Calculated properties

[HSE06-D3(BJ)//r2SCAN+rVV10 with a ωB97M-V cluster correction] otherwise H-terminated Ge(110), reaction Si(SiH3)4(g) → Si(SiH3)3* + SiH3* (dissociative adsorption) at two bonded surface atoms (bare Ge and bare Ge), surface supercell of 1.36 nm² (remark: not checked against measurements): E_ads of the unreacted molecule (negative = bound) = -0.75 eV, energy of reaction, from isolated reactants to product = -2.14 eV
[HSE06-D3(BJ)//r2SCAN+rVV10] bare β-Si3N4(0001), reaction Ti(NMe2)4 → Ti(NMe2)3* + NMe2* (dissociative adsorption), 1.50 nm² cell (remark: not checked against measurements): binding energy of the reactant to the surface (negative if bound) = -6.21 eV, energy of reaction from the separated reactants to the product, minimized over the sites tried = -6.10 eV
[RPBE//r2SCAN+rVV10] otherwise H-terminated Si(110), reaction Si2H6(g) → SiH3* + SiH3* (dissociative adsorption) at two top atoms that face each other across a trough (bare Si and bare Si), surface supercell of 1.25 nm² (remark: not checked against measurements): E_ads of the unreacted molecule (negative = bound) = 0.20 eV, energy of reaction, from isolated reactants to product = -1.58 eV
[HSE06-D3(BJ)//r2SCAN+rVV10 with a ωB97M-V cluster correction] low-cristobalite SiO2(101) with 4.9 NH2 per square nanometre, etch step (*O)3Si(NH2) + HF(g) → (*O)3SiF + NH3(g) (HF replacing NH2), in-plane cell area of 1.63 nm² (remark: not checked against measurements; the surface is metastable, as it has a lower form): adsorption energy ΔE_ads of the unreacted species (more negative = more strongly bound) = -0.61 eV, ΔE (separated reactants → separated products) = -0.65 eV, ΔE_rxn from isolated reactants to adsorbed products (before desorption) = -1.02 eV, E_des of the gaseous product = 0.37 eV
[HSE06-D3(BJ)//r2SCAN+rVV10] AlN(0001) covered with H, reaction N2H4(g) + H* → N2H3* + H2(g) (exchange with a surface group; the molecule's H atom bonds to the surface group's H atom, and the rest of the molecule stays on the surface) at a surface Al atom, H on three of every four top atoms, 1.00 nm² cell (remark: not checked against measurements; includes a rearrangement of the surface): binding energy of the reactant to the surface (negative if bound) = -3.46 eV
[rev-vdW-DF2//r2SCAN+rVV10] otherwise uncovered (110) surface of AlAs, reaction AsH2C(CH3)3(g) + CH3* → AsHC(CH3)3* + CH4(g) (exchange with a surface group; the molecule's H atom bonds to the surface group's C atom, and the rest of the molecule stays on the surface) at a surface Al atom, H adsorbed on a neighbouring As atom, 1.36 nm² slab cell (remark: not checked against measurements): E_ads of the unreacted molecule (negative = bound) = -1.10 eV, ΔE_rxn from the separated reactants to the separated products = -0.71 eV, energy change from the separated reactants to the separated products, at the energetically preferred site found = -0.75 eV, energy of reaction from isolated reactants to adsorbed products, before any product desorbs = -0.88 eV, desorption energy of the volatile product = 0.17 eV
[r2SCAN+rVV10] otherwise clean GaAs(111)A-2×2, reaction PH3(g) + Cl* → PH2* + HCl(g) (exchange with a surface group; the molecule's H atom bonds to the surface group's Cl atom, and the rest of the molecule stays on the surface) at a surface Ga atom, a neighbouring As bears H, 1.66 nm² cell (remark: not checked against measurements): E_ads of the unreacted molecule (negative = bound) = -0.73 eV, ΔE_rxn from the separated reactants to the separated products = 1.20 eV, energy of reaction from isolated reactants to adsorbed products, before any product desorbs = 0.77 eV, desorption energy of the volatile product = 0.43 eV
[RPBE//r2SCAN+rVV10] bare MgO(100), etch step SOCl2(g) → Cl (on 1 Mg) + SOCl (on 2 Mg and 1 O), with the surface's Mg-O parted (SOCl2 breaking its S-Cl bond), 1.41 nm² cell (remark: not checked against measurements): adsorption energy ΔE_ads of the unreacted species (more negative = more strongly bound) = 0.14 eV, ΔE_rxn from isolated reactants to product = -0.32 eV
[ωB97M-V//r2SCAN+rVV10 with a CCSD(T) cluster correction] H-covered 4H-SiC(000-1) with bilayer steps, apart from the reacting sites, reaction H(g) + CH3* → CH4(g) (abstraction by a radical) at a surface Si atom at a step's edge, H adsorbed on a neighbouring Si atom, 2.62 nm² slab cell (remark: not checked against measurements): E_ads of the unreacted molecule (negative = bound) = -0.01 eV, ΔE_rxn from the separated reactants to the separated products = -0.98 eV, energy of reaction from isolated reactants to adsorbed products, before any product desorbs = -1.14 eV, desorption energy of the volatile product = 0.16 eV
[rev-vdW-DF2//r2SCAN+rVV10] fluorinated anatase TiO2(001) carrying 4.7 atop F per square nanometre, etch step HF(g) → F (on 1 Ti) + H (on 1 O), with the surface's Ti-F formed (HF splitting its H-F bond, starting over Ti and O), cell area 1.28 nm² (remark: not checked against measurements): adsorption energy E_ads prior to reaction, with negative values for exothermic adsorption = -0.23 eV, reaction energy referenced to the separated reactants = -0.65 eV
[RPBE//r2SCAN+rVV10] α-AlF3(01-12) at its fivefold site, ligand transfer F* + AlCl(CH3)2 → Cl* + AlF(CH3)2, which hands Cl to a top Al atom (originally bonded to 5 F), 1.92 nm² cell (remark: not checked against measurements): adsorption energy E_ads prior to reaction, with negative values for exothermic adsorption = -1.03 eV
[HSE06-D3(BJ)//r2SCAN+rVV10] pristine monoclinic ZrO2(001), etch step *ZrF3 + HF(g) → *ZrF3-F + H (on 1 F) (HF splitting its H-F bond; once the site has reacted with 3 HF), in-plane cell area of 1.07 nm² (remark: not checked against measurements; the surface is metastable, as it has a lower form): adsorption energy ΔE_ads of the unreacted species (more negative = more strongly bound) = -0.63 eV, lowest-energy-product ΔE for the same dissociation, from separated reactants, bonding may differ from the equation = 0.05 eV
[rev-vdW-DF2//r2SCAN+rVV10] TiN(111), with a full layer of NH in the places of the next N, reaction N-H* + ZrCp(NMe2)3 → N-Zr(C5H5)(NMe2)2* + HNMe2 (first ligand exchange), surface supercell of 0.93 nm² (remark: not checked against measurements): E_ads of the unreacted molecule (negative = bound) = -0.81 eV, ΔE_rxn from the separated reactants to the separated products = -0.36 eV, energy of reaction from isolated reactants to adsorbed products, before any product desorbs = 0.61 eV
[RPBE//r2SCAN+rVV10] bare Si0.5Ge0.5(100), with buckled dimers (p(2×2)), etch step SF6(g) → 2 F (each on 1 Si) + SF4 (on 1 Ge), where the SF4 is held only through its F, with no bond from its S to the surface (SF6 breaking its S-F bond), 1.22 nm² cell (remark: not checked against measurements; one random arrangement of the alloy): adsorption energy ΔE_ads of the unreacted species (more negative = more strongly bound) = 0.16 eV, ΔE_rxn from isolated reactants to product = -4.20 eV
[RPBE//r2SCAN+rVV10] bare RuO2(110) surface, reaction H2O → OH* + H* (dissociative adsorption), surface supercell of 1.18 nm² (remark: not checked against measurements; its electronic state is in doubt; r2SCAN+rVV10's magnetism here may be an artefact): E_ads of the unreacted molecule (negative = bound) = -0.67 eV, energy of reaction, from isolated reactants to product = -0.70 eV
[r2SCAN+rVV10] fluorinated α-Al2O3(0001), with 10.2 F per nm², ligand transfer F* + SiBr4 → Br* + SiFBr3, which hands Br to a top Al atom (originally bonded to 2 O and 2 F), 1.37 nm² cell (remark: not checked against measurements; the starting site has a lower form): adsorption energy E_ads prior to reaction, with negative values for exothermic adsorption = -0.41 eV, ΔE_rxn (separated reactants → separated products) = -0.35 eV, energy of reaction from the isolated reactants to the adsorbed products, without desorption = -0.90 eV, energy to desorb the gaseous product = 0.55 eV
[rev-vdW-DF2//r2SCAN+rVV10] otherwise H-covered Ge0.875Sn0.125(001)-2×1, strained to the lattice of Ge (−1.9%), reaction Si2H6(g) → SiH3* + SiH3* (dissociative adsorption) at the two atoms of one dimer (bare Ge and bare Ge), 2.56 nm² cell (remark: not checked against measurements; one random arrangement of the alloy): E_ads of the unreacted molecule (negative = bound) = -0.39 eV, energy of reaction, from isolated reactants to product = -1.62 eV
[rev-vdW-DF2//r2SCAN+rVV10] bare m-HfO2(-111) surface, etch step *HfBr + HBr(g) → *HfBr-Br + H (on 1 O), where Br is shared with Hf (HBr splitting its H-Br bond; once the site has reacted with 1 HBr), cell area 1.31 nm² (remark: not checked against measurements): adsorption energy E_ads prior to reaction, with negative values for exothermic adsorption = -0.68 eV
[RPBE//r2SCAN+rVV10] β-ZrF4(100), ligand transfer F* + CH3OH → OCH3* + HF, which hands OCH3 to a top Zr atom (originally bonded to 6 F), 1.54 nm² cell (remark: not checked against measurements): adsorption energy E_ads prior to reaction, with negative values for exothermic adsorption = -0.52 eV, ΔE_rxn (separated reactants → separated products) = 0.14 eV, energy of reaction from the isolated reactants to the adsorbed products, without desorption = 0.46 eV, energy to desorb the gaseous product = -0.32 eV
[rev-vdW-DF2//r2SCAN+rVV10] clean GaAs (110), reaction PH3(g) → PH2* + H* (dissociative adsorption; PH2 goes to the Ga atom and H to the P atom) at two bonded surface atoms (bare Ga and bare P), surface supercell of 1.35 nm² (remark: not checked against measurements): E_ads of the unreacted molecule (negative = bound) = -0.68 eV, energy of reaction, from isolated reactants to product = -0.76 eV
[rev-vdW-DF2//r2SCAN+rVV10] fluorinated β-Ga2O3(010) with 11.6 F/nm², ligand transfer F* + B(CH3)3 → CH3* + BF(CH3)2, which hands CH3 to a top Ga atom (originally bonded to 3 F and 2 O), cell area 1.37 nm² (remark: not checked against measurements; the surface is metastable, as it has a lower form): adsorption energy E_ads prior to reaction, with negative values for exothermic adsorption = -0.40 eV, ΔE_rxn (separated reactants → separated products) = -0.65 eV, energy of reaction from the isolated reactants to the adsorbed products, without desorption = -1.49 eV, energy to desorb the gaseous product = 0.83 eV